r2SCAN-D4/SMD//B3LYP-D4 run on the aqueous cleavage of the Si-O bond of Si(OH)2F-OSiH3 (a cluster model of SiO2) by water, no further explicit waters, etchant at 1 mol/L, associative path (remark: this method missed its lab check) finished: Gibbs energy of the reactant complex relative to the separated reactants (25 °C) = 1.7 kJ/mol, Gibbs energy of the first transition state relative to the separated reactants (Si-O forms, 25 °C) = 38.6 kJ/mol, Gibbs energy of the intermediate relative to the separated reactants (adduct, 25 °C) = 36.5 kJ/mol, Gibbs energy of the second transition state relative to the separated reactants (Si-O breaks and H transfer, 25 °C) = 116.4 kJ/mol, Gibbs energy of the product complex relative to the separated reactants (25 °C) = 22.5 kJ/mol
HSE06-D3(BJ)//r2SCAN+rVV10 run on germanium (100) surface in the 2×1 reconstruction with one hydrogen atom at each end of every dimer, etch step (*Ge)2(*GeH)GeH + Br(g) → (*Ge)2(*GeH)Ge• + HBr(g) (Br• taking H), 1.28 nm² slab model (remark: its k-points omit Γ, so the gap may be too wide) finished: computed gap of the thin slab with its surface states (before the step) = 1.74 eV, highest occupied level of the slab (before the step, relative to vacuum) = -5.11 eV, lowest unoccupied level of the slab (before the step, relative to vacuum) = -3.36 eV